Calculated properties

Task: estimate the DFT (r2SCAN) result for a substitutional Ge impurity at the C site in niobium subcarbide (Nb₂C) (#62) (1/8 substitution).
Answer: substitutional energy 3.82 eV

Q: What does DFT (PBEsol) give for a substitutional Mn impurity at the Cu site in CuHf₄Ir₃ (#25) (1/4 substitution)?
A: The substitutional energy is 0.84 eV.

Q: What does BEEF-vdW give for a substitutional Ge impurity at the Al site (next to 1 N) in Al₂In₆N₅P₃ (#1) (1/4 substitution) (remark: doubtful: it includes the strain energy of another functional's geometry)?
A: The substitutional energy is 1.87 eV.

Task: estimate the WC result for a substitutional Ir impurity at the Mg site in chalcopyrite magnesium silicon phosphide (1/10 substitution) (remark: doubtful: it includes the strain energy of another functional's geometry).
Answer: substitutional energy 1.94 eV